At the PET-MAD-S 1.6 (machine-learned potential) level, a Ge_Mo center in trigonal MoN (P3m1) (1 in every 18 substituted) shows a substitutional energy of 1.84 eV.
At the SevenNet-l3i5 (machine-learned potential) level, a Co_Cu center in tetragonal WPd3Cu2 (P4/mmm) (1 in every 8 substituted) shows a substitutional energy of 0.54 eV.